bare (111)-oriented iridium surface, surface Ir atom (bonded to 9 Ir, and to O and C of the adsorbate; 0.1 Å above the adsorbate-free surface's top heavy atom) beside intact adsorbed CoCp(CO)2, adsorbate coverage of 0.98 per nm² by r²SCAN on r²SCAN+rVV10 geometries (remark: partly dissociated, with a bond stretched by over 18%; at best metastable, as a reacted form is lower) => Bader effective charge of iridium in the ground state 0.16 e, Bader charge on Ir in the core-hole state, including the charge of the hole 0.00 e